Computed values

titanium aluminum nitride TiAlN₂ (space group I4₁/amd, #141), O at an interstitial site (Oᵢ), most stable site, O takes a site of N and pushes that atom out, O next to 2 Al and 3 Ti and 1 N, host N displaced off the lattice sites by DFT-r2SCAN => energy quantum of the softest of the three localised oxygen vibrations with the host held fixed 52 meV, O vibrational energy ħω (middle of three modes, frozen host lattice) 55 meV, highest O vibrational frequency ħω in the rigid-lattice approximation 69 meV
single Ru atom adsorbed on the Cu(100) surface at 1/4 ML I coverage by RPBE (remark: the same calculation in r2SCAN+rVV10 missed its lab check on metal adatoms; the added element's arrangement is assumed) => adsorption energy relative to the free atom (negative = bound) -3.429 eV